Gd2Pd6In (space group P-3m1), +1.5% uniaxial strain along [0001], other dimensions held
functional: PBEsol
theoretical band gap: 0.00 eV